Relaxed structures from a DFT study of the gas-phase ligand exchange Mo(N(CH3)2)4 + Al(CH3)3 → Mo(N(CH3)2)3(CH3) + Al(N(CH3)2)(CH3)2

They can include metastable forms and fragments. Learned potentials proposed many of the starting structures.

A free molecule (7 C, 21 H, 1 Mo and 3 N atoms, singlet), relaxed in ωB97X-D3(BJ):
32
pbc="F F F"
Mo 0.179 0.253 0.388
C 0.913 1.33 2.052
H 1.266 2.348 1.803
H 0.051 1.433 2.74
H 1.719 0.81 2.6
C -1.356 -1.684 1.978
H -2.393 -1.92 1.665
H -1.381 -0.767 2.589
H -1.01 -2.505 2.635
N -0.47 -1.503 0.842
C -0.482 -2.636 -0.064
H -1.501 -2.857 -0.44
H -0.108 -3.552 0.433
H 0.165 -2.433 -0.931
C -2.347 1.744 0.192
H -3.288 1.173 0.059
H -2.541 2.786 -0.13
H -2.113 1.775 1.269
N -1.242 1.158 -0.544
C -1.535 0.99 -1.956
H -2.439 0.37 -2.121
H -1.71 1.966 -2.449
H -0.688 0.502 -2.461
C 2.129 1.178 -1.638
H 2.278 0.77 -2.657
H 1.352 1.955 -1.689
H 3.078 1.655 -1.327
N 1.728 0.134 -0.708
C 2.733 -0.906 -0.562
H 2.398 -1.65 0.176
H 2.913 -1.427 -1.522
H 3.701 -0.49 -0.221

A free molecule (7 C, 21 H, 1 Mo and 3 N atoms, triplet), relaxed in ωB97X-D3(BJ):
32
pbc="F F F"
Mo -0.058 0.104 -0.129
C -0.754 1.359 -1.68
H -0.057 2.199 -1.85
H -1.743 1.782 -1.431
H -0.851 0.8 -2.628
C -0.344 2.808 1.351
H -1.148 3.01 2.086
H -0.696 3.137 0.364
H 0.525 3.437 1.631
N 0.007 1.405 1.323
C 0.481 0.915 2.602
H -0.285 1.014 3.396
H 1.391 1.447 2.94
H 0.741 -0.159 2.539
C -1.404 -2.254 0.886
H -2.256 -2.246 1.594
H -0.484 -2.138 1.488
H -1.36 -3.259 0.42
N -1.508 -1.2 -0.103
C -2.699 -1.304 -0.917
H -3.617 -1.252 -0.3
H -2.737 -0.487 -1.65
H -2.728 -2.263 -1.472
C 2.434 -1.376 -0.128
H 1.926 -1.623 0.823
H 3.424 -0.953 0.136
H 2.606 -2.334 -0.658
N 1.638 -0.454 -0.913
C 2.26 -0.101 -2.171
H 2.428 -0.995 -2.804
H 1.624 0.596 -2.732
H 3.244 0.383 -2.015

The products' complex (1 Al, 11 C, 33 H, 1 Mo and 4 N atoms, singlet), relaxed in ωB97X-D3(BJ):
50
pbc="F F F"
Mo -0.341 -0.045 0.695
C -0.794 -1.213 -2.071
H 0.077 -1.826 -1.814
H -0.839 -1.126 -3.171
H -1.698 -1.751 -1.735
N -0.709 0.118 -1.453
C -1.908 0.872 -1.835
H -1.991 0.929 -2.936
H -2.822 0.393 -1.443
H -1.859 1.898 -1.455
C 2.555 -1.072 -0.798
H 3.159 -1.525 0.007
H 3.245 -0.853 -1.635
H 1.846 -1.836 -1.14
N 1.865 0.136 -0.336
C 2.873 1.002 0.279
H 2.436 1.959 0.588
H 3.703 1.217 -0.423
H 3.32 0.527 1.174
C 1.145 -2.454 1.638
H 1.552 -3.239 0.973
H 1.896 -1.665 1.765
H 0.964 -2.917 2.626
N -0.087 -1.883 1.124
C -1.13 -2.889 0.99
H -1.308 -3.424 1.942
H -2.073 -2.424 0.67
H -0.844 -3.647 0.236
C -2.595 -0.485 2.679
H -3.677 -0.702 2.59
H -2.457 0.139 3.584
H -2.061 -1.428 2.841
N -2.096 0.2 1.499
C -2.771 1.48 1.349
H -3.838 1.353 1.085
H -2.299 2.086 0.562
H -2.723 2.067 2.287
Al 0.953 1.066 -1.728
C 0.443 1.116 2.301
H 1.537 1.121 2.38
H 0.088 2.161 2.223
H 0.03 0.705 3.24
C 0.563 2.906 -1.107
H -0.082 3.447 -1.822
H 1.488 3.502 -1.011
H 0.062 2.959 -0.122
C 1.684 0.796 -3.536
H 1.76 -0.268 -3.821
H 1.06 1.291 -4.302
H 2.697 1.225 -3.635

The products' complex (1 Al, 11 C, 33 H, 1 Mo and 4 N atoms, singlet), relaxed in ωB97X-V:
50
pbc="F F F"
Mo -0.367 -0.057 0.728
C -0.879 -1.11 -2.056
H -0.028 -1.767 -1.828
H -0.944 -1.007 -3.155
H -1.803 -1.611 -1.707
N -0.719 0.213 -1.422
C -1.883 1.029 -1.799
H -1.946 1.123 -2.901
H -2.825 0.577 -1.439
H -1.798 2.045 -1.388
C 2.544 -1.063 -0.79
H 3.125 -1.533 0.024
H 3.257 -0.847 -1.61
H 1.829 -1.814 -1.159
N 1.859 0.156 -0.33
C 2.873 1 0.311
H 2.453 1.972 0.607
H 3.728 1.195 -0.369
H 3.287 0.517 1.219
C 1.188 -2.44 1.678
H 1.618 -3.218 1.018
H 1.924 -1.637 1.817
H 1.003 -2.908 2.665
N -0.054 -1.896 1.149
C -1.061 -2.939 0.991
H -1.23 -3.493 1.936
H -2.021 -2.508 0.664
H -0.738 -3.679 0.231
C -2.626 -0.609 2.693
H -3.699 -0.861 2.59
H -2.521 0.005 3.612
H -2.061 -1.537 2.847
N -2.141 0.118 1.527
C -2.876 1.37 1.402
H -3.94 1.196 1.15
H -2.446 2.01 0.616
H -2.846 1.946 2.349
Al 0.993 1.087 -1.768
C 0.375 1.157 2.312
H 1.471 1.198 2.391
H -0.008 2.189 2.181
H -0.03 0.786 3.273
C 0.737 2.989 -1.274
H 0.106 3.523 -2.009
H 1.702 3.528 -1.25
H 0.272 3.146 -0.28
C 1.677 0.67 -3.572
H 1.718 -0.411 -3.799
H 1.053 1.139 -4.356
H 2.7 1.063 -3.719

The reactants' complex (1 Al, 11 C, 33 H, 1 Mo and 4 N atoms, singlet), relaxed in ωB97X-D3(BJ):
50
pbc="F F F"
Mo 0.32 -0.351 -0.284
C 0.809 -1.852 -2.754
H 1.794 -1.805 -2.271
H 0.921 -1.499 -3.797
H 0.503 -2.915 -2.798
N -0.172 -1.049 -2.028
C -1.472 -1.167 -2.667
H -1.371 -0.978 -3.752
H -1.916 -2.174 -2.546
H -2.176 -0.431 -2.265
C 3.142 0.28 0.4
H 3.478 1.319 0.57
H 4.031 -0.312 0.111
H 2.755 -0.119 1.349
N 2.116 0.21 -0.632
C 2.564 0.823 -1.874
H 1.773 0.76 -2.635
H 3.464 0.31 -2.263
H 2.829 1.888 -1.731
C -0.301 -2.394 1.97
H 0.263 -2.652 2.886
H -1.095 -1.701 2.259
H -0.76 -3.328 1.589
N 0.594 -1.792 0.996
C 1.751 -2.662 0.798
H 1.437 -3.683 0.51
H 2.41 -2.279 0.007
H 2.347 -2.75 1.727
C -0.76 2.3 -1.077
H 0.068 2.451 -1.791
H -1.188 3.285 -0.828
H -1.542 1.704 -1.568
N -0.301 1.618 0.141
C 0.651 2.463 0.869
H 1.482 2.776 0.214
H 1.067 1.919 1.727
H 0.15 3.369 1.254
Al -1.772 1.015 1.271
C -1.054 0.819 3.106
H -0.924 1.808 3.58
H -1.754 0.258 3.752
H -0.084 0.297 3.164
C -3.271 2.292 1.097
H -3.669 2.376 0.07
H -2.988 3.31 1.421
H -4.116 1.987 1.74
C -2.31 -0.687 0.319
H -1.783 -1.566 -0.081
H -2.881 -1.094 1.176
H -3.059 -0.395 -0.432

The reactants' complex (1 Al, 11 C, 33 H, 1 Mo and 4 N atoms, singlet), relaxed in ωB97X-V:
50
pbc="F F F"
Mo 0.365 -0.364 -0.301
C 0.788 -1.863 -2.798
H 1.79 -1.826 -2.344
H 0.87 -1.498 -3.841
H 0.475 -2.926 -2.846
N -0.171 -1.063 -2.035
C -1.489 -1.17 -2.644
H -1.417 -0.95 -3.726
H -1.924 -2.185 -2.541
H -2.188 -0.449 -2.202
C 3.206 0.277 0.328
H 3.542 1.318 0.494
H 4.091 -0.308 0.006
H 2.851 -0.131 1.287
N 2.151 0.211 -0.679
C 2.578 0.824 -1.932
H 1.775 0.764 -2.682
H 3.472 0.309 -2.334
H 2.848 1.889 -1.792
C -0.228 -2.395 1.976
H 0.343 -2.626 2.895
H -1.033 -1.706 2.253
H -0.674 -3.344 1.615
N 0.658 -1.799 0.984
C 1.817 -2.674 0.791
H 1.499 -3.7 0.519
H 2.475 -2.302 -0.008
H 2.416 -2.751 1.721
C -0.706 2.311 -1.031
H 0.155 2.483 -1.704
H -1.133 3.294 -0.762
H -1.475 1.746 -1.579
N -0.302 1.577 0.182
C 0.64 2.399 0.962
H 1.487 2.731 0.334
H 1.034 1.828 1.816
H 0.132 3.297 1.362
Al -1.861 1.028 1.282
C -1.214 0.86 3.152
H -1.084 1.852 3.623
H -1.953 0.32 3.774
H -0.256 0.319 3.266
C -3.297 2.366 1.018
H -3.664 2.435 -0.023
H -2.989 3.384 1.322
H -4.175 2.113 1.643
C -2.379 -0.711 0.383
H -1.779 -1.539 -0.036
H -2.92 -1.185 1.227
H -3.146 -0.471 -0.373
